Calculated properties

Compound & Symmetry & Functional & Density of electronic states at ε$_F$ [per eV per atom] \\
\hline
ThRuAl & Pnma, #62 & r2SCAN & 0.49 \\
Y$_2$NiGa$_{10}$ & I4/mmm, #139 & r2SCAN & 0.20 \\
CoNi$_{14}$Ga & Amm2, #38 & r2SCAN & 1.11 \\
Ba2SrSi6 & P6/mmm & r2SCAN & 0.57 \\